First-principles data

Compound	Space group	System	Theory	Remark	Highest Γ-point phonon frequency [1/cm]
Ta4FeCo	I422	+3% shear strain between [110] and [001]	SevenNet-0 (machine-learned potential)	without LO-TO splitting	239